Computed values

We ran r2SCAN on Ni$_{25}$Ba$_6$S$_{27}$ (Pm$\bar{3}$m) (remark: the magnetic order is undecided) and found that its largest atomic moment is 0.95 μB, its magnetisation is 0.01 T, its size of the spin polarisation at Fermi level is 1 % and its lead of parallel spins over the best other order is -4 meV per magnetic atom.